DFT results

InAlPBi (space group P3m1)
functional: revPBE+D3(BJ)
density of states within about 0.2 eV of the Fermi level: 0.234 states/eV per atom
mean Fermi velocity: 3.356 10⁵ m/s